{"compound": "monoclinic HfO2", "system": "N_i–H_i complex, total spin moment of 1 μB in the +1 charge state and 0 μB in the 0 charge state, with a metastable structure in the +1 charge state", "method": "r²SCAN", "remark": "one charge is never the lowest (negative U); the host also self-traps holes; such energies were too low in their lab check", "vertical photoionization energy for hole emission from charge state +1 [eV]": 2.27}